Computed values

rhombohedral GaBNSb (R3m) (pressurized to 9 GPa) was studied in DFT (PBEsol), where its DOS within ~0.2 eV of E$_F$ equals 0.145 states/eV per atom.
Within PBE0@PBE, orthorhombic CsHgSbSe$_3$ (Cmc2$_1$) (-2% equibiaxial strain in (100)) is found to have a calculated band gap of 2.15 eV. As measured, unstrained CsHgSbSe3 (orthorhombic) has a band gap of 1.65 eV.
TiNbO4 (Cmmm) was studied in DFT-LDA, where its DOS within ~0.2 eV of E$_F$ equals 0.545 states/eV per atom.
Within MACE-MPA-0 (machine-learned potential), cubic Ru$_3$Al (Fm$\bar{3}$m) is found to have a c$_{11}$ of 259.3 GPa, a c$_{12}$ of 293.5 GPa and a c$_{44}$ of 119.5 GPa.